Si(100)-(2×1), with one H on each dimer atom, band of the Si-H stretch of SiH bonded to three Si (one mode per cell) at the reacting site before the step Si-H* + SiMe3(NMe2) → Si-SiMe3* + HNMe2, 1.2 nm² cell by PBEsol (remark: not checked against measurements) → infrared band strength per cell for out-of-plane polarisation 13 km/mol